Simulation summary

## AgMnPO<sub>4</sub> [P-1]
r2SCAN+U results
bulk-to-shear modulus ratio: 3.11
longitudinal wave speed c<sub>L</sub>: 5.01 km s⁻¹
v<sub>t</sub>: 2.37 km s⁻¹
average acoustic velocity: 2.67 km s⁻¹
T<sub>Debye</sub>: 344 K
κ<sub>min</sub>: 1.0 W/(m·K)

## LiEu2IrO6 [P21/c]
r2SCAN results
bulk-to-shear modulus ratio: 2.04
longitudinal wave speed c<sub>L</sub>: 4.72 km s⁻¹
v<sub>t</sub>: 2.57 km s⁻¹
average acoustic velocity: 2.87 km s⁻¹
T<sub>Debye</sub>: 376 K
κ<sub>min</sub>: 1.1 W/(m·K)

## Ba2Ag3Zn4Al [P-4m2]
r2SCAN results
remark: metallic, and in good metals electrons carry most of the heat
bulk-to-shear modulus ratio: 4.41
longitudinal wave speed c<sub>L</sub>: 3.21 km s⁻¹
v<sub>t</sub>: 1.34 km s⁻¹
average acoustic velocity: 1.51 km s⁻¹
T<sub>Debye</sub>: 158 K
κ<sub>min</sub>: 0.40 W/(m·K)

## intermetallic MgPdAgAl [F-43m]
r2SCAN results
remark: metallic, and in good metals electrons carry most of the heat
bulk-to-shear modulus ratio: 2.58
longitudinal wave speed c<sub>L</sub>: 4.97 km s⁻¹
v<sub>t</sub>: 2.51 km s⁻¹
average acoustic velocity: 2.81 km s⁻¹
T<sub>Debye</sub>: 334 K
κ<sub>min</sub>: 0.88 W/(m·K)

## calcium nickel boride Ca<sub>2</sub>Ni<sub>21</sub>B<sub>6</sub> [Fm-3m]
r2SCAN results
remark: metallic, and in good metals electrons carry most of the heat
bulk-to-shear modulus ratio: 2.43
longitudinal wave speed c<sub>L</sub>: 6.32 km s⁻¹
v<sub>t</sub>: 3.26 km s⁻¹
average acoustic velocity: 3.65 km s⁻¹
T<sub>Debye</sub>: 502 K
κ<sub>min</sub>: 1.5 W/(m·K)

## nickel tin telluride Ni<sub>6</sub>SnTe<sub>2</sub> [I4mm]
r2SCAN results
remark: metallic, and in good metals electrons carry most of the heat
bulk-to-shear modulus ratio: 2.36
longitudinal wave speed c<sub>L</sub>: 4.61 km s⁻¹
v<sub>t</sub>: 2.40 km s⁻¹
average acoustic velocity: 2.68 km s⁻¹
T<sub>Debye</sub>: 323 K
κ<sub>min</sub>: 0.86 W/(m·K)

## NaLuS2 [R-3m]
r2SCAN results
bulk-to-shear modulus ratio: 1.43
longitudinal wave speed c<sub>L</sub>: 4.48 km s⁻¹
v<sub>t</sub>: 2.69 km s⁻¹
average acoustic velocity: 2.98 km s⁻¹
T<sub>Debye</sub>: 319 K
κ<sub>min</sub>: 0.71 W/(m·K)

## C<sub>22</sub>H<sub>19</sub>NOSe [P1]
r2SCAN+rVV10 results
bulk-to-shear modulus ratio: 2.97
longitudinal wave speed c<sub>L</sub>: 3.30 km s⁻¹
v<sub>t</sub>: 1.59 km s⁻¹
average acoustic velocity: 1.79 km s⁻¹
T<sub>Debye</sub>: 248 K
κ<sub>min</sub>: 0.78 W/(m·K)

## intermetallic Ti<sub>3</sub>Mn<sub>2</sub>Ru [P4/mmm]
r2SCAN results
remark: metallic, and in good metals electrons carry most of the heat
bulk-to-shear modulus ratio: 1.24
longitudinal wave speed c<sub>L</sub>: 5.48 km s⁻¹
v<sub>t</sub>: 3.42 km s⁻¹
average acoustic velocity: 3.77 km s⁻¹
T<sub>Debye</sub>: 465 K
κ<sub>min</sub>: 1.2 W/(m·K)

## indium molybdenum oxide In<sub>3</sub>MoO<sub>7</sub> [P2<sub>1</sub>]
r2SCAN+U results
bulk-to-shear modulus ratio: 2.25
longitudinal wave speed c<sub>L</sub>: 6.09 km s⁻¹
v<sub>t</sub>: 3.22 km s⁻¹
average acoustic velocity: 3.60 km s⁻¹
T<sub>Debye</sub>: 466 K
κ<sub>min</sub>: 1.3 W/(m·K)

## intermetallic LaPt<sub>2</sub>Zn<sub>4</sub> [P4<sub>2</sub>/mnm]
r2SCAN results
remark: metallic, and in good metals electrons carry most of the heat
bulk-to-shear modulus ratio: 4.14
longitudinal wave speed c<sub>L</sub>: 3.74 km s⁻¹
v<sub>t</sub>: 1.60 km s⁻¹
average acoustic velocity: 1.81 km s⁻¹
T<sub>Debye</sub>: 207 K
κ<sub>min</sub>: 0.57 W/(m·K)

## SrCo<sub>3</sub>(P<sub>2</sub>O<sub>7</sub>)<sub>2</sub> [P2<sub>1</sub>/c]
r2SCAN+U results
bulk-to-shear modulus ratio: 1.99
longitudinal wave speed c<sub>L</sub>: 6.43 km s⁻¹
v<sub>t</sub>: 3.53 km s⁻¹
average acoustic velocity: 3.93 km s⁻¹
T<sub>Debye</sub>: 517 K
κ<sub>min</sub>: 1.5 W/(m·K)

## barium zinc silicide Ba<sub>3</sub>Zn<sub>4</sub>Si<sub>2</sub> [C2/m]
r2SCAN results
remark: metallic, and in good metals electrons carry most of the heat
bulk-to-shear modulus ratio: 1.68
longitudinal wave speed c<sub>L</sub>: 3.88 km s⁻¹
v<sub>t</sub>: 2.24 km s⁻¹
average acoustic velocity: 2.49 km s⁻¹
T<sub>Debye</sub>: 246 K
κ<sub>min</sub>: 0.51 W/(m·K)

## intermetallic Ti<sub>4</sub>MoMn<sub>5</sub> [P4/mmm]
r2SCAN results
remark: metallic, and in good metals electrons carry most of the heat
bulk-to-shear modulus ratio: 1.81
longitudinal wave speed c<sub>L</sub>: 6.13 km s⁻¹
v<sub>t</sub>: 3.46 km s⁻¹
average acoustic velocity: 3.85 km s⁻¹
T<sub>Debye</sub>: 483 K
κ<sub>min</sub>: 1.3 W/(m·K)

## Np(PO4)F [P21/c]
r2SCAN results
bulk-to-shear modulus ratio: 2.54
longitudinal wave speed c<sub>L</sub>: 5.42 km s⁻¹
v<sub>t</sub>: 2.75 km s⁻¹
average acoustic velocity: 3.09 km s⁻¹
T<sub>Debye</sub>: 385 K
κ<sub>min</sub>: 1.1 W/(m·K)

## RbLa<sub>2</sub>C<sub>6</sub>O<sub>6</sub>N<sub>6</sub>Cl [P6<sub>3</sub>/m]
r2SCAN results
bulk-to-shear modulus ratio: 2.25
longitudinal wave speed c<sub>L</sub>: 5.06 km s⁻¹
v<sub>t</sub>: 2.67 km s⁻¹
average acoustic velocity: 2.99 km s⁻¹
T<sub>Debye</sub>: 375 K
κ<sub>min</sub>: 1.0 W/(m·K)